Computed values

compound & space group & theory & result \\
\hline
BaCuScTe$_3$ & Cmcm & DFT-r2SCAN & fixed-lattice el-ph contribution to dE_g/dT at 300 K -0.06 meV/K; electron-phonon zero-point renormalization of the band gap (fixed lattice) -41 meV; electron-phonon renormalization of the band gap at 300 K (fixed lattice) -50 meV \\
CaZnP & C2/m & DFT-r2SCAN & slope of E$_g$(T) at T = 300 K -0.45 meV/K; zero-point renormalisation (ZPR) of E$_g$ -96 meV; total bandgap shift (zero-point + thermal) at 300 K -186 meV; ΔE$_g$ (0 K → 300 K) -90 meV; average ion-clamped dielectric constant 9.90 \\